When gaseous Zn(CH2Ph)Cl (name: (benzyl)chlorozinc) is calculated with binary-encounter-Bethe (BEB) theory on Hartree-Fock orbitals with an ωB97M-V threshold (remark: not checked against measurements), the maximum total electron ionization cross section σ_max is 20.4 Å² and the peak position of the electron-impact ionization cross section is 75 eV.
When substitutional Be_Hf defect at the (010) 180° domain wall of Pca2_1 Hf0.5Zr0.5O2 (cations ordered in alternating (001) layers, Pbca-type wall reversing the tetragonal pattern but keeping polar-layer registry, q = -2 defect on the (0, 0, 0) site of the paraelectric parent cell, one per 53 Å² of wall, switching path with O going through the cation plane) is calculated with LDA on r²SCAN+rVV10 geometries (remark: not checked against measurements; uncorrected for its images' field, which can attract the wall), the energy barrier for the domain wall to step through the defect in the easier direction is 0.840 eV, the activation energy for the domain wall to step through the defect (harder direction) is 0.904 eV, the overall energy barrier for the domain wall to pass the defect, easier direction is 0.914 eV and the highest overall energy barrier for domain-wall motion past the defect in the harder direction is 0.932 eV.
We ran ωB97M-V/SMD//B3LYP-D4 on HF-promoted Si–O hydrolysis in water of Si(CH3)3-OSiH3 (a cluster model of low-k organosilicate glass) (3 more waters included explicitly, 1 mol dm⁻³ etchant, proceeds directly with no adduct) (remark: this method missed its lab check) and found that its G(reactant complex) − G(separated reactants) at 25 °C is 26.7 kJ mol⁻¹, its ΔG‡ relative to separated reactants (Si-O forming, Si-O breaking, 5 H transfers, 25 °C) is 108.2 kJ mol⁻¹ and its ΔG(separated reactants → product complex) at 25 °C is 42.1 kJ mol⁻¹.
We ran HSE06 + transition-state theory with a kT/h prefactor on DB_Si (Ge2Si back-bond configuration) near the Si0.75Ge0.25(001)/SiO2/HfO2 interface (Si0.75Ge0.25 at the in-plane lattice constant of Si) (0.6 Å into the Si0.75Ge0.25 from interface 4, the lower (001) face of Si0.75Ge0.25 against SiO2, total charge 0, reaction: Si• + HCl → Si-Cl + H) (remark: one path at one site in one model; a route with other bond changes is lower; the released atom ends up bonded, not free; not checked against measurements) and found that its log10 of the zero-point-energy-corrected forward reaction frequency in Hz (s⁻¹) at 125 °C is 7.9, its log10 of the zero-point-energy-corrected forward reaction frequency in Hz (s⁻¹) at 400 °C is 10.2, its log10 of the ZPE-corrected reverse rate constant in s⁻¹ at 125 °C is 3.1 and its log10 of the ZPE-corrected reverse rate constant in s⁻¹ at 400 °C is 7.4.
We ran transition-state theory on HSE06-D3(BJ)//r²SCAN+rVV10 on the reaction Ru(chd)(CO)3 → Ru(chd)(CO)2* + CO (Ru(chd)(CO)3 = tricarbonyl(1,3-cyclohexadiene)ruthenium) on a-Al2O3 slab with 7.2 surface OH per nm² (in-plane cell area 1.11 nm², pressure of the gas 10 Pa) (remark: not checked against measurements; one patch of a glass that a learned potential made; other bonds change too; the slab has a lower form) and found that its Ea for desorption of the gaseous product (Arrhenius, 250 °C) is 0.18 eV and its log10 of the first-order rate constant for desorption of the gaseous product in s⁻¹ at 250 °C is 12.5.
When a Zn atom (bonded to 4 O at 1.88 to 2.04 Å) in amorphous oxide with a metal composition of In:Ga:Zn = 1:3:2 (undefected host, quenched structure no. 4) is calculated with HSE06 on r²SCAN geometries (remark: such values missed their lab check; a learned potential made the glass), the ⁶⁷Zn quadrupole coupling C_Q (eQV_zz/h) is -24.5 MHz.
We ran RPBE on F migration by the interstitial mechanism in Pt [Fm-3m] (path: the lowest for long-range travel) and found that its migration energy ΔEm is 0.60 eV.
When gaseous MoO(NH2) (name: amidooxomolybdenum) is calculated with ωB97M-V//ωB97X-D3(BJ) (remark: the doublet is spin-contaminated, so the true gap may differ much), the electronic spin-state splitting E_doublet − E_quartet is 0.50 eV.
When WCl6 adsorbed on bare Mo(110) (coverage 0.89 per nm², intact) is calculated with vdW-DF2 (remark: the same calculation in r2SCAN+rVV10 missed its lab check; at best metastable, as a reacted form is lower in r2SCAN+rVV10), the binding energy to the surface (negative if bound) is -2.94 eV.
We ran r²SCAN + Boltzmann transport with a constant relaxation time on CaNiGe [P4/nmm] (r2SCAN structure) (remark: this method missed its lab check on Hall coefficients for a constant mean free path; so anisotropic that a polycrystal's value can lie far from the mean) and found that its ordinary low-field Hall coefficient RH for B ∥ a at 295 K (negative for electrons) is 2.11 ×10⁻¹⁰ m³/C, its low-field ordinary Hall coeff. (295 K, B ∥ c, n-type negative) is 2.00 ×10⁻¹⁰ m³/C and its orientationally averaged weak-field ordinary Hall coefficient at 295 K is 2.07 ×10⁻¹⁰ m³/C.
When SiGe (F-43m) with C on 3.12% of the Si sites (7.3×10²⁰ cm⁻³) (ordered alloy, periodic array of neutral dopants, at the undoped r2SCAN lattice, no spin-orbit coupling) is calculated with DFT-r2SCAN (remark: not checked against measurements), the valence-band shift ΔEv relative to the undoped crystal, aligned at the host cores is -0.006 eV, the unfolded spectral weight of the valence band maximum is 97 %, the C contribution to the valence band maximum is 1.5 %, the ΔE_CBM (doped minus undoped, host cores aligned) is -0.011 eV, the unfolded spectral weight of the conduction band minimum is 93 % and the carbon character of the conduction band edge is 3.0 %.
When gaseous NbI3 (name: niobium triiodide) is calculated with binary-encounter-Bethe (BEB) theory on Hartree-Fock orbitals with an ωB97M-V threshold (remark: not checked against measurements; its ionization threshold is unsure; Hartree-Fock's electronic state may differ from DFT's), the total ionization cross section at an incident electron energy of 50 eV is 19.4 Å², the total ionization cross section at an incident electron energy of 70 eV is 19.2 Å², the total ionization cross section at an incident electron energy of 100 eV is 17.7 Å², the total ionization cross section at an incident electron energy of 200 eV is 13.0 Å², the total ionization cross section at an incident electron energy of 500 eV is 7.21 Å² and the total ionization cross section at an incident electron energy of 1000 eV is 4.27 Å².
When wurtzite AlN co-doped with Zn (16.7% of cation sites) and Hf (16.7% of cation sites) ((0001)-oriented film at +2% biaxial strain, single Al32Zn8Hf8N48 special quasirandom structure) is calculated with r²SCAN+rVV10 (remark: this method missed its lab check), the square of the thickness-mode electromechanical coupling factor kt is 21.3 %.
We ran DFT-HSE06 on wurtzite GaN co-doped with Be (8.33% of cation sites) and Ti (8.33% of cation sites) (no applied stress, one SQS realization with cell contents Ga40Be4Ti4N48, uniformly poled (one domain)) (remark: not checked against measurements) and found that its e33 is 0.73 C m⁻², its e31 is -0.31 C m⁻², its e15 is -0.19 C m⁻² and its e31,f is -0.51 C m⁻².
When an O atom (bonded to 2 In and 2 Zn; 2.88 Å from the defect) at an O vacancy holding one H (charge +1; as H on metal; the missing O was bonded to 1 In and 3 Zn; nearest metals Zn at 1.9 Å, Zn at 1.9 Å, Zn at 2.5 Å, In at 2.7 Å and In at 3.3 Å) in amorphous In-Zn mixed oxide with a molar In-to-Zn ratio of 1:3 is calculated with HSE06 on r²SCAN geometries (remark: such values missed their lab check; a learned potential made the glass; the structure isn't a minimum in HSE06), the NQCC C_Q for ¹⁷O is 1.94 MHz.
We ran LC-ωPBE-D3(BJ)/SMD//B3LYP-D4 on the aqueous cleavage of the Ga-O bond of Ga(OH)2(H2O)-OZn(OH)(H2O)2 (a cluster model of an oxide of In, Ga, Zn or Sn, such as IGZO or ITO) by acid hydrolysis with H3O⁺ (explicit solvation by 3 extra waters, 1 molar etchant, hydrolytic mechanism) (remark: this method missed its lab check; the change with temperature is unreliable; the metal has fewer neighbors than in many solids, so may react far more easily than its film; the metal may hold too few waters; ωB97M-V's barriers on metals are below measured ones; forms with a further bridge, which can be much lower, were left out) and found that its log10 k (Eyring, per bond, k in s⁻¹, 80 °C, 1 M etchant) is 3.2 and its log10 k (Eyring, per bond, k in s⁻¹, 160 °C, 1 M etchant) is 4.8.
We ran r²SCAN+rVV10 on wurtzite GaN co-doped with Li (12.5% of cation sites) and Nb (12.5% of cation sites) (zero external stress, random alloy modelled by one Ga36Li6Nb6N48 SQS) (remark: not checked against measurements; the gap is narrow, which makes responses unsure) and found that its longitudinal sound velocity v33^D is 6.47 km s⁻¹.
When Ag diffusing by the vacancy mechanism in hexagonal Ti5Si3 [P6_3/mcm, No. 193] (at a Ti lattice site with a paired Ti vacancy, rich limits bounded by the pure elements or by spontaneously forming vacancies, no competing compounds included) is calculated with RPBE on r²SCAN geometries (remark: the same calculation in r2SCAN missed its lab check; diffusion in real samples may be far faster), the activation energy of diffusion with equilibrium vacancies, Ti-rich is 4.99 eV and the activation energy of diffusion with equilibrium vacancies, Si-rich is 3.79 eV.
We ran rev-vdW-DF2 on CN* → C* + N* on the Si-terminated (10-12) surface of TaSi2 (remark: not checked against measurements; the surface itself rearranges) and found that its ΔE of reaction with adsorbates at infinite separation is -0.56 eV.
When an O atom (bonded to 1 In, 1 Ga and 1 Zn; to 1 In, 1 Ga and 2 Zn without the defect; 3.54 Å from the defect) at interstitial H (charge -1; as a hydroxyl; nearest metals Zn at 2.4 Å, Ga at 2.4 Å, Zn at 2.5 Å, In at 2.7 Å and In at 2.8 Å) in amorphous InGaZnO4 is calculated with DFT-r2SCAN (remark: such values missed their lab check; a learned potential made the glass; metals trap two of the electrons, and in HSE06 such forms are almost never as stable as charge +1), the NQCC C_Q for ¹⁷O is 4.72 MHz and the EFG asymmetry parameter η is 0.34.
When the reaction N-H* + SiMe3Cl → N-SiMe3* + HCl (first ligand exchange) on β-Si3N4(0001), surface coverage 6.0 NH2 nm⁻² and 6.0 NH nm⁻² (1.50 nm² slab cell) is calculated with transition-state theory on HSE06-D3(BJ)//r²SCAN+rVV10 (remark: r2SCAN+rVV10 missed its lab check on barriers), the lg(r/s⁻¹) per free surface site, gas → TS, 1 Torr, 100 °C is -7.1, the lg(r/s⁻¹) per free surface site, gas → TS, 1 Torr, 200 °C is -5.8, the lg(r/s⁻¹) per free surface site, gas → TS, 1 Torr, 300 °C is -4.9, the lg(r/s⁻¹) per free surface site, gas → TS, 1 Torr, 400 °C is -4.2, the log10 k (s⁻¹) for barrier crossing from the adsorbed state, 100 °C is -1.6 and the log10 k (s⁻¹) for barrier crossing from the adsorbed state, 200 °C is 1.0.
When a near-interface V_O at the 4H-SiC(1-100)/SiO2 interface (d = 1.2 Å from interface 2 into a-SiO2, local coordination 2 × Si) is calculated with DFT-HSE06 (remark: one site in one model; a metastable level; this method missed its lab check; includes rebonding), the optical transition level for charge +1 → 0 above EV of 4H-SiC is 1.43 eV, the ionic relaxation energy in charge state 0 after a vertical transition from charge state +1 is 1.36 eV and the configuration coordinate displacement ΔQ for the +1/0 transition is 2.8 amu^½ Å.
We ran DFT-r2SCAN on RuAl [Pm-3m] (in uniaxial strain normal to (111), lateral lattice held) (remark: run without spin, though a magnetic state lies lower at the highest stress) and found that its elastic strain energy per atom under a tensile strain of 1.2% is 2.2 meV per atom, its elastic strain energy per atom under a tensile strain of 3% is 13.5 meV per atom, its elastic strain energy per atom under a tensile strain of 6% is 49.5 meV per atom, its elastic strain energy per atom under a tensile strain of 9% is 102.5 meV per atom, its elastic strain energy per atom under a tensile strain of 12% is 167.6 meV per atom and its elastic strain energy per atom under a tensile strain of 15% is 241.0 meV per atom.
When the gas-phase reaction Ru(PhEt)(tBu-dad) → Ru(PhEt) + tBu-dad (PhEt: ethylbenzene, tBu-dad: 1,4-di-tert-butyl-1,4-diazabutadiene) is calculated with ωB97M-V//PBE0-D3(BJ) (remark: not checked against measurements; the functionals disagree widely), the bond dissociation enthalpy at 298 K is 311.8 kJ mol⁻¹, the free energy change ΔG for the reaction at 298 K, 1 bar is 239 kJ mol⁻¹, the free energy change ΔG for the reaction at 500 K, 1 bar is 190 kJ mol⁻¹ and the free energy change ΔG for the reaction at 700 K, 1 bar is 143 kJ mol⁻¹.
When TeOF2⁻ formation by electron attachment to gas-phase TeO2F2 with loss of a neutral oxygen atom is calculated with r²SCAN-D4//ωB97X-D3(BJ) (remark: not checked against measurements), the 0 K thermochemical threshold energy is -0.13 eV.
When gaseous WF5(OH) (name: pentafluoro(hydroxo)tungsten) is calculated with binary-encounter-Bethe (BEB) theory on Hartree-Fock orbitals with an ωB97M-V threshold (remark: not checked against measurements; Hartree-Fock's electronic state may differ from DFT's), the total ionization cross section at an incident electron energy of 15 eV is 0.0453 Å², the total ionization cross section at an incident electron energy of 20 eV is 0.584 Å², the total ionization cross section at an incident electron energy of 30 eV is 3.35 Å², the total ionization cross section at an incident electron energy of 50 eV is 6.71 Å², the total ionization cross section at an incident electron energy of 70 eV is 8.29 Å² and the total ionization cross section at an incident electron energy of 100 eV is 9.18 Å².
We ran B2GP-PLYP-D3(BJ)//ωB97X-D3(BJ) on the gas-phase dissociative ionization e⁻ + WO2Br → WOBr⁺ + O + 2 e⁻ (remark: not checked against measurements) and found that its 0 K thermochemical threshold energy is 15.57 eV.
We ran HSE06 on r²SCAN geometries on a Zn atom (bonded to 4 O; 3.99 Å from the defect) at an O vacancy holding one H (charge +1; as H on metal; the missing O was bonded to 3 In and 1 Zn; nearest metals In at 2.0 Å, In at 2.4 Å, In at 2.5 Å, Zn at 2.9 Å and In at 3.4 Å) in amorphous oxide with a metal composition of In:Ga:Zn = 5:1:3 (remark: such values missed their lab check; a learned potential made the glass; the structure isn't a minimum in HSE06; the sign means little, as η is near 1) and found that its ⁶⁷Zn quadrupole coupling C_Q (eQV_zz/h) is 21.8 MHz.
When the gas-phase reaction SeMe(OtBu) → SeMe + OtBu is calculated with a collision-limit estimate on PBE0-D3(BJ) (remark: not checked against measurements), the common logarithm of an upper bound on the high-pressure-limit rate constant in s⁻¹ at 200 °C is -5.0, the common logarithm of an upper bound on the high-pressure-limit rate constant in s⁻¹ at 300 °C is -0.9 and the common logarithm of an upper bound on the high-pressure-limit rate constant in s⁻¹ at 400 °C is 2.0.
We ran ωB97M-V//r²SCAN+rVV10 on the reaction Si(nPr)(OMe)3 → Si(nPr)(OMe)2* + OMe* (Si(nPr)(OMe)3 = trimethoxy(propyl)silane) on amorphous TiO2 with 4.1 OH per nm² (1.46 nm² cell) (remark: r2SCAN+rVV10 missed its lab check on barriers; one patch of a glass that a learned potential made) and found that its energy barrier with respect to the adsorbed state is 0.25 eV and its ΔE‡ relative to the separated reactants is -1.18 eV.
We ran LAK on r²SCAN geometries on an O atom (neighbours Ga at 1.82 Å (which has 4 O), Zn at 1.92 Å (4 O), In at 2.15 Å (4 O); 2.68 Å from the defect) at an O vacancy (charge +2; the missing O was bonded to 2 Ga and 1 Zn; nearest metals Zn at 2.6 Å, Ga at 3.0 Å, Zn at 3.1 Å, Ga at 3.1 Å and In at 3.1 Å) in amorphous oxide with a metal composition of In:Ga:Zn = 1:1:4 (remark: such values missed their lab check; a learned potential made the glass; includes a lasting rearrangement of the glass) and found that its NQCC C_Q for ¹⁷O is 4.18 MHz and its EFG asymmetry parameter η is 0.28.
We ran DFT-r2SCAN on an O atom (bonded to 2 Ga and 1 Zn; 2.61 Å from the defect) at an O vacancy (charge 0; the missing O was bonded to 1 In and 2 Ga; nearest metals Ga at 1.3 Å, Ga at 1.7 Å, In at 2.5 Å, Ga at 3.1 Å and Ga at 3.4 Å) in amorphous oxide with a metal composition of In:Ga:Zn = 1:4:1 (remark: not checked against measurements; a learned potential made the glass; with the core hole its sign may differ) and found that its initial-state ΔBE(O 1s) vs. the O mean in the defect-free film is -0.19 eV and its initial-state contribution to the O 1s binding energy shift, referenced to the same atom with no defect present is -0.21 eV.